We ran PET-OMAD-S (machine-learned potential) on Ca1 Mg2 O6 W1 in R3, No. 146 and found that its atomic volume is 11.5 A^3/atom.
We ran rMS-RPBEl on As1 Cu4 Mg4 P3 in I4mm, No. 107 and found that its atomic volume is 15.5 A^3/atom.
We ran SevenNet-l3i5 (machine-learned potential) on GaAlB3N5 in R3m (remark: without LO-TO splitting) and found that its highest optical phonon frequency at Γ is 1161 cm-1.
When Au1 Co1 Sn4 in P4/mmm, No. 123 is calculated with TPSS, the near-Fermi-level density of states (DOS, window half-width ≈ 0.2 eV) is 0.482 states/eV per atom.
When Pt2 Rh1 in Immm, No. 71 is calculated with PET-OMat-S (machine-learned potential) (remark: without LO-TO splitting), the highest optical phonon frequency at Γ is 170 cm-1.
We ran GGA-PBEsol on Cl2 Cu1 K1 in I4̄2d, No. 122 (under biaxial strain of -0.75% in the (001) plane) and found that its low-frequency dielectric constant is 9.0.
We ran HSE06 on LaAg3Si2 in Cmmm and found that its E_form is -0.18 eV/atom.
When MoRuP in P-62m is calculated with vdW-DF (remark: doubtful: the average over energy may be far from the value at the Fermi level itself, and can even change the other way), the near-Fermi-level density of states (DOS, window half-width ≈ 0.2 eV) is 1.035 states/eV per atom.